Simulation summary

| Compound | Space group | Functional | Result |
|---|---|---|---|
| rubidium actinium tantalum oxide Rb2AcTa2O7 | I4/mmm | DFT (r2SCAN) | ε2 at 0.5 eV excluding the intraband (Drude) term 0.07; ε2 at 0.75 eV excluding the intraband (Drude) term 1.6; ε2 at 1 eV excluding the intraband (Drude) term 1.3; ε2 at 1.25 eV excluding the intraband (Drude) term 0.59; ε2 at 1.5 eV excluding the intraband (Drude) term 0.55; ε2 at 2 eV excluding the intraband (Drude) term 0.13 |
| scandium nickel germanide Sc6NiGe2 | P-62m | DFT (r2SCAN) | mean atoms-in-molecules (AIM) basin volume for Sc 13.6 Å^3; mean atoms-in-molecules (AIM) basin volume for Ni 32.8 Å^3; mean atoms-in-molecules (AIM) basin volume for Ge 33.4 Å^3 |
| La8Rh3Ir | Cm | DFT (r2SCAN) | 5d-projected local density of states at the Fermi level per eV per lanthanum atom 0.99; 4f-projected local density of states at the Fermi level per eV per lanthanum atom 0.087; 4d-projected local density of states at the Fermi level per eV per rhodium atom 0.15; 5d-projected local density of states at the Fermi level per eV per iridium atom 0.14 |
| Sr3GeO5 | I4/mcm | DFT (r2SCAN) | energy spacing of the two uppermost valence bands 0.00 eV |
| yttrium rhodium silicide Y3Rh2Si4 | C2/m | DFT (r2SCAN) | yttrium 4d occupation number per atom 2.2; mean energy of the filled yttrium 4d states measured from the Fermi level -2.64 eV; rhodium 4d occupation number per atom 8.4; mean energy of the filled rhodium 4d states measured from the Fermi level -3.32 eV; silicon 3p occupation number per atom 2.8; mean energy of the filled silicon 3p states measured from the Fermi level -3.31 eV |
| intermetallic Ca3Ni4Zn2 | C2/m | DFT (r2SCAN) | reflectance (λ = 450 nm) 53 %; reflectance (λ = 550 nm) 55 %; reflectance (λ = 633 nm) 57 %; reflectance (λ = 650 nm) 57 % |
| NiCO3 | Pnma | hybrid DFT (HSE06) | calculated electronic band gap 5.0 eV |
| intermetallic Pd8Ga2Al | C2/m | DFT (r2SCAN) | magnitude of CQ(Al) 5.55 MHz; highest-frequency Al NQR line 1.66 MHz |